Calculated properties

Q: What does r2SCAN meta-GGA give for a-InGaZnO<sub>4</sub> with interstitial H (q = -1, d(H–In) = 1.85 Å, 1.90 Å, d<sub>min</sub>(H···O) = 2.59 Å) (remark: a learned potential made the glass; this method's wavenumbers just missed their lab check)?
A: The frequency of the highest harmonic H mode is 1517 1/cm and the net atomic charge of H from Bader analysis is -0.42 e.